Calculated properties

We ran r2SCAN+D3(BJ) on In2Ga4Te5Se (space group Cm) (biaxially strained by +1.5% in the (010) plane) and found that its volume is 32 Å³ per atom.

We ran HSE06 on Ta2MnSe4 (space group C2/m) (ferromagnetic alignment) and found that its largest spin moment on one atom is 4.359 μB.

We ran r²SCAN on MgAu2SnS4 (space group I-42m) and found that its energy of formation is -0.5 eV per atom.

We ran PBEsol on Cs2SrSnGeTe4 (space group Cm) and found that its calculated band gap is 0.8 eV.